First-principles data

GGA-PBE predicts that GaTa4Te4S4 in F-43m has an atomic volume of 25.3 A^3/atom. evGW0 gives NaAlS2 in R-3m a computed energy band gap of 4.31 eV. GGA-PBE gives NaCuHf2Se5 in Cmcm a density ρ of 6.35 g/cc, a formation energy with respect to competing phases of -6 meV/atom and an atomization energy per atom of 4.55 eV per atom. HSE predicts that cubic BaSnO3 has a computed minimum direct band gap of 3.05 eV, a density ρ of 7.21 g/cc and a formation energy with respect to competing phases of -27 meV/atom. Experimentally, it has a smallest direct gap of 3.5 eV (single crystal, onset of direct absorption, approximate, ellipsometry) and a density of 7.23 g/cm³ (cubic, calculated from lattice constant). r²SCAN predicts that LuZnSi in P63/mmc has an atomic volume of 18.3 A^3/atom. r2SCAN+U gives LaV2OF5 in P4/mmm a formation energy from the elements of -3.39 eV per atom. r2SCAN+U gives SrFe2Si2O8 in P1 an atomic volume of 13.6 A^3/atom. HSE predicts that La2HfWO8 in C2 has a computed energy band gap of 4.44 eV. constrained RPA (on PBEsol's bands without spin) predicts that VO2(M1) in P21/c has a Hubbard parameter U of the frontier d bands in the constrained random-phase approximation of 2.8 eV, a cRPA Hund's coupling J for the frontier d bands of 0.40 eV, a correlation strength U/W of the frontier d bands from constrained RPA of 1.07 and an energy cost of moving an electron between two ions divided by the hopping broadening of its orbitals of 1.21. HSE predicts that AgAsTeO6 in R3 has a computed minimum direct band gap of 2.55 eV. r²SCAN predicts that USc2RhC4 in Immm has a density ρ of 8.01 g/cc, a formation energy with respect to competing phases of 101 meV/atom, an atomization energy per atom of 6.62 eV per atom and a total density of states (TDOS) at EF of 0.38 per eV per atom. r²SCAN gives Zn2Ru5Se10S2 in Pca21 a rigidity modulus of 82 GPa and a Young's modulus (Y) of 202 GPa.